DFT results

At the r2SCAN+D3(BJ) level, monoclinic Si2Se3O in C2, no. 5 shows a direction-averaged optical dielectric constant of 4.797 and an orientationally averaged refractive index in the long-wavelength limit of 2.190.